PBEsol on HSE06 geometries gives Cd on Ga's site next to In on Ga's site in wurtzite GaN (space group P63mc) (charge +1, spin 1, about C1 symmetry, nucleus: Ga with 4 N at 1.93 to 1.95 Å, 5.19 Å from the atom with the most spin) (remark: the isotropic part lacks core polarization) an isotropic hyperfine parameter a(⁶⁹Ga) of -22.0 MHz and a Ga-69 dipolar hyperfine constant A_dip (A∥ = A_iso + 2A_dip) of 0.84 MHz.